Calculated properties

1. GeSi3 in #122: HSEsol+SOC computed band gap 1.0 eV
2. PdCu3Ga3 in P63/m: DFT-r2SCAN computed band gap 0.0 eV
3. NbCuSn in #62, (010) slab, 7.8 Å thick film: optPBE-vdW computed band gap 0.0 eV
4. ZnSc2SnN4 in #6: DFT-HSE06 computed band gap 1.9 eV
5. Cd2SPo in I-42d: revTPSS (remark: doubtful: the gap is so narrow that the bands may be crossed or inverted) computed band gap 0.1 eV
6. WMo4Se10 in #8, 2D sheet, 1 monolayer: optPBE-vdW computed band gap 1.5 eV; vs expt.: bulk Mo0.8W0.2Se2 (alloy, P63/mmc): smallest direct gap 1.55 eV (single crystal, 300 K, A exciton transition energy, exciton binding not added, piezoreflectance)
7. Na3LaCl6 in #148, (10-10) slab, 8.1 Å thick film: HSE12s computed band gap 5.9 eV
8. YTlSSe in #186, (11-20) slab, 4.0 Å thick film: DFT-HSE06 computed band gap 3.4 eV